{"compound": "trigonal Sn3ZrSe8", "space_group": "P-3m1", "system": "2D sheet, 2 layers", "method": "HSE", "calculated smallest direct gap [eV]": 0.992}
{"compound": "trigonal ZrSSe", "space_group": "P-3m1", "system": "2D sheet, 3 layers", "method": "PBE+D3(BJ)", "ionization potential (IP) [eV]": 5.77}
{"compound": "VSnS2Se2", "space_group": "Pm", "method": "PBE+D3(BJ)", "magnetic moment [μ_B/atom]": 0.12}
{"compound": "monoclinic InSbTe3", "space_group": "C2/m", "method": "PBE+D3(BJ)", "mean spacing of neighbouring layers [Å]": 9.851}
{"compound": "Li5TiNAs2", "space_group": "P4/mmm", "system": "Zr substituting for Ti, 1 in 4", "method": "LDA", "average DOS within approximately ±0.4 eV of the Fermi level [states/eV per atom]": 0.170}
{"compound": "(010) monoclinic Sc3Li2NaN3Cl3 surface", "space_group": "Cm", "system": "5.0 Å film", "method": "GGA-PBEsol", "mean nearest-neighbour distance [Å]": 2.069, "geometric slab thickness excluding atomic radii [Å]": 6.967, "shortest interatomic distance d_min [Å]": 1.833}
{"compound": "YSb", "system": "film with its surfaces parallel to the (001) planes, about 9 Å thick, with Lu for the outermost Y", "method": "GGA-PBE", "mean nearest-neighbour distance [Å]": 3.027, "height difference Δz between the highest and lowest atoms [Å]": 6.377, "substituent–host nearest-neighbor distance in the film [Å]": 2.945}
{"compound": "(11-20) trigonal Cd2HgS2Se surface", "space_group": "P3m1", "system": "4.2 Å film", "method": "HSE", "ionization potential (IP) [eV]": 6.25}
{"compound": "(100) tetragonal Al2GaSbAs2 surface", "space_group": "I-4m2", "system": "6.3 Å film", "method": "GGA-PBE", "surface energy [J/m^2]": 0.62}
{"compound": "alpha-Ge3N4", "system": "neutral vacancy on the N sublattice (VN) (site 4 of 4), 28-atom cell", "method": "GGA-PBE", "remark": "doubtful: the moment doesn't fit the electron count, so bands are partly filled on this k-mesh", "net spin magnetisation per cell [μB]": 0.552, "largest atomic spin magnetic moment [μB]": 0.045}
{"compound": "monoclinic Cd4MgSe3Te2", "space_group": "Cm", "system": "neutral vacancy on the Se sublattice (VSe) (next to 4 Cd), 30-atom cell", "method": "PBE0@PBE", "calculated largest energy gap near the Fermi level [eV]": 2.757, "calculated gap between the highest occupied and lowest unoccupied levels [eV]": 2.757}
{"compound": "hexagonal Ti2SeS", "space_group": "P-6m2", "method": "GGA-PBEsol", "formation energy [eV/atom]": -1.40}
{"compound": "(100) orthorhombic TiZrSi2 surface", "space_group": "Pmn2_1", "system": "5.5 Å film", "method": "r²SCAN", "average DOS within approximately ±0.2 eV of the Fermi level [states/eV per atom]": 0.461}
{"compound": "tetragonal Al4AsSb3", "space_group": "I-42m", "system": "substitutional Pb impurity at the Al site (PbAl), 25% Pb", "method": "r²SCAN", "cell length a [Å]": 6.237, "c-axis length [Å]": 12.46, "average bond length at the dopant site (4 nearest neighbors) [Å]": 2.952, "ΔV/V (per-atom volumes) [%]": 9.129}
{"compound": "(10-10) trigonal AgKBr2 surface", "space_group": "P-3m1", "system": "14.7 Å film", "method": "GGA-PBEsol", "surface energy [J/m^2]": 0.14}
{"compound": "orthorhombic SnGeSi2O8", "space_group": "Immm", "method": "GGA-PBEsol", "mean electronic dielectric constant ε_∞": 3.995, "orientationally averaged refractive index in the long-wavelength limit": 1.999}
{"compound": "(110) B2 CoSi surface", "system": "11.7 Å film", "method": "LDA", "magnetic moment [μ_B/atom]": 0.13}
{"compound": "(010) orthorhombic Sc2YN3 surface", "space_group": "Immm", "system": "9.3 Å film", "method": "LDA", "remark": "doubtful: the gap is so narrow that the bands may be crossed or inverted", "calculated band gap [eV]": 0.02}
{"compound": "HfTiO4", "space_group": "C2/m", "system": "(001) surface, 19.4 Å film", "method": "r²SCAN", "surface energy [J/m^2]": 0.68}
{"compound": "CdBr2", "system": "neutral Cd vacancy in a sheet, 36-atom cell", "method": "HSE", "ionization potential (IP) [eV]": 7.95}
{"compound": "monoclinic Sn4S5TeSe2", "space_group": "Cm", "method": "GGA-PBEsol", "formation energy [eV/atom]": -0.36}
{"compound": "monoclinic Al3Ta3C5", "space_group": "Cm", "method": "revTPSS", "average DOS within approximately ±0.4 eV of the Fermi level [states/eV per atom]": 0.276}
{"compound": "(100) tetragonal Al4CuPt surface", "space_group": "I422", "system": "12.3 Å film", "method": "GGA-PBE", "vacuum work function [eV]": 4.27}
{"compound": "orthorhombic Sn3MgO4", "space_group": "Pmm2", "system": "2D sheet, 2 layers", "method": "PBE+D3(BJ)", "calculated smallest direct gap [eV]": 1.632}
{"compound": "AlAs", "system": "(10-10) film, about 14 Å thick, with N for the outermost As", "method": "r²SCAN+rVV10", "ionization potential (IP) [eV]": 4.96}
{"compound": "(010) orthorhombic Ta4ZrC5 surface", "space_group": "Immm", "system": "9.0 Å film", "method": "PET-OMAD-S (machine-learned potential)", "surface energy [J/m^2]": 1.64}
{"compound": "ZrTiS6", "system": "sheet", "method": "LDA", "remark": "doubtful", "ionization potential (IP) [eV]": 5.95}
{"compound": "low-temperature Al11Mn4", "system": "substitutional Co impurity at the Mn site (CoMn) (site 1 of 2), 1 in 8", "method": "PET-OMat-S+D3(BJ) (machine-learned potential)", "substitution energy E_sub [eV]": -0.33}
{"compound": "orthorhombic Ag2Sr", "space_group": "Imma", "method": "PBEsol+D3(BJ)", "average DOS within approximately ±0.4 eV of the Fermi level [states/eV per atom]": 0.382}
{"compound": "(110) tetragonal AlCo2Fe3 surface", "space_group": "P4/mmm", "system": "5.9 Å film", "method": "GGA-PBEsol", "vacuum work function [eV]": 4.81}
{"compound": "Sb4SSeTe4", "space_group": "Pm", "method": "PET-OMat-S+D3(BJ) (machine-learned potential)", "volume [A^3/atom]": 29.4}
{"compound": "monoclinic Zn2MgSi3N6", "space_group": "Cm", "method": "PBE+D3(BJ)", "remark": "doubtful", "directionally averaged hole effective mass (harmonic mean) [m₀]": 0.714}